Simulation summary

According to GGA-PBEsol, RbSbF₆ (rubidium hexafluoroantimonate) [R3̄] (cell parameters taken from RbAsF₆) has a static εr of 5.2. According to GGA-PBE, ordered AlAs₀.₇₅P₀.₂₅ [P4̄3m] has a static εr of 11.3. At the LDA level, ordered Mg₀.₇₅Zn₀.₂₅O [P4/mmm] shows a static εr of 11.8. According to GGA-PBE, hexagonal lanthanum tribromide has a static εr of 10.7.